Computed values

interstitial Ge in amorphous Si₄O₅N₂, charge +1, Fermi level at mid-gap, mean over cells' lowest sites by HSE06 on r2SCAN geometries (remark: not checked against measurements; a learned potential made the glass; charge or spin leaves the guest in some cells) => solution energy (against a free Ge atom) -1.74 eV